Calculated properties

COH adsorbed on Ru(10-15) by rev-vdW-DF2 => shortest C-Ru distance (adsorbate C, surface Ru) 2.14 Å, carbon–oxygen bond length in the adsorbate 1.38 Å, oxygen–hydrogen bond length in the adsorbate 0.98 Å